When tetragonal La₅AgSn₂ [I4/mmm, tetragonal] is calculated with LDA, the density of electronic states g(E) within roughly 0.4 eV on either side of the Fermi level is 1.024 states/eV per atom.
When monoclinic SnPt₁₁Al₄ [Pm, monoclinic] (distant dopant pair) is calculated with LDA, the density of electronic states g(E) within roughly 0.4 eV on either side of the Fermi level is 0.246 states/eV per atom.
When orthorhombic La₂YSbP [Pmc2₁, orthorhombic] is calculated with r²SCAN, the density of electronic states g(E) within roughly 0.4 eV on either side of the Fermi level is 0.752 states/eV per atom and the alloy formation enthalpy from the P4/mbm parent compounds La₂YSb₂ and La₂YP₂ is 26.24 meV atom⁻¹.
When monoclinic Rh₃Cu [C2/m, monoclinic] is calculated with LDA, the density of electronic states g(E) within roughly 0.4 eV on either side of the Fermi level is 1.470 states/eV per atom.
We ran HSE on Se substituting for Te in Y4As3Te [P63/mmc] (1 in 6) and found that its density of electronic states g(E) within roughly 0.4 eV on either side of the Fermi level is 0.215 states/eV per atom.
When tetragonal Co₃Cu₄Al₇ [P4/mmm, tetragonal] is calculated with mBEEF, the density of electronic states g(E) within roughly 0.4 eV on either side of the Fermi level is 0.229 states/eV per atom, the near-E_F spin polarization is 22.34 % and the largest local magnetic moment (spin contribution) is 0.837 Bohr magnetons.
When Zr2Pt3NiSi4 [P-4m2] is calculated with r²SCAN+rVV10, the density of electronic states g(E) within roughly 0.4 eV on either side of the Fermi level is 0.348 states/eV per atom.
We ran r²SCAN+SOC on Pd_Cu in cubic Ca₄Cu [Pm3̄m, cubic] (site fraction 1/8) and found that its density of electronic states g(E) within roughly 0.4 eV on either side of the Fermi level is 0.924 states/eV per atom.
When neutral V_Mg in hexagonal Mg₂RhAl₃ [P6₃/mmc, hexagonal] (36-atom supercell) is calculated with HSE, the density of electronic states g(E) within roughly 0.4 eV on either side of the Fermi level is 0.351 states/eV per atom.
When neutral Mg_Ni in rhombohedral Mg₄NiCu₂ [R3̄m, rhombohedral] (28-atom supercell) is calculated with r²SCAN, the density of electronic states g(E) within roughly 0.4 eV on either side of the Fermi level is 0.339 states/eV per atom.
When neutral Agᵢ in tetragonal CaAgZnSi₂ [I4̄m2, tetragonal] (25-atom supercell) is calculated with r²SCAN, the density of electronic states g(E) within roughly 0.4 eV on either side of the Fermi level is 0.164 states/eV per atom.
We ran r²SCAN on Ge_Sn (12-fold site) in tetragonal Y₂Sn₃Sb [I4₁/amd, tetragonal] (site fraction 1/12) and found that its density of electronic states g(E) within roughly 0.4 eV on either side of the Fermi level is 0.339 states/eV per atom.